Simulation summary

## amorphous InGaZnO4 of low density (5.53 g/cm³), In atom (bonded to 6 O at 2.14 to 2.32 Å), defect-free, quenched sample 7
r²SCAN with semicore states results
remark: such values missed their lab check, which had only other elements; a learned potential made the glass; the sign means little, as η is near 1
C_Q(¹¹⁵In): 165 MHz

## α-quartz SiO2(0001) with 9.7 geminal silanols per nm², ordered monolayer of the silanetriol C4H12O3Si (O-H* + R-Si(OH)3 → O-Si(OH)2R* + H2O, R = butyl)
r²SCAN+rVV10 on rev-vdW-DF2 geometries results
remark: this kind of calculation missed its lab check; the silanes aren't cross-linked; at one density or more, includes a rearrangement of the surface
most favorable packing density by energy per molecule (3.25 or 4.87): 4.87 molecules/nm²